According to GFN1-xTB (tight binding), Ag4I3Br [I-42m] has an elastic stiffness c13 of 36.81 GPa, an elastic stiffness c33 of 47.22 GPa, an elastic stiffness c44 of 11.34 GPa, a polycrystalline Poisson's ratio ν (Hill average) of 0.403, a polycrystalline longitudinal elastic wave velocity v_l of 3.117 km/s and a v_t (polycrystal) of 1.256 km/s.
At the DFT-r2SCAN level, Li4S3OH4 [Pm] shows a volume per atom of 13.4 A^3/atom.
According to r2SCAN+D3(BJ), Ga3AlAs4 [P3m1] has a formation energy from the elements of -0.47 eV atom⁻¹.
At the DFT-r2SCAN level, Pb3SrO4 [Pm-3m] shows a density of 9.136 g/cm³, an average distance from each atom to its closest neighbor of 2.600 Å, a lattice parameter a of 5.199 Å and an average distance between Pb and its 6 nearest neighbours of 2.600 Å.
At the DFT-PBEsol level, Ba2OsBiO6 [R-3] (at 6 GPa) (remark: not the ground state) shows a volume per atom of 14.5 A^3/atom.
According to WC, Ta3NbN4O4 [P1] has a volume per atom of 10.6 A^3/atom.
According to DFT-PBEsol, B2CSe [I-42d] (remark: without LO-TO splitting) has an ω_max(Γ) of 978 cm⁻¹.
According to r2SCAN+SOC, Ti3TaGe2 [P-3m1] has a formation energy from the elements of -0.54 eV atom⁻¹.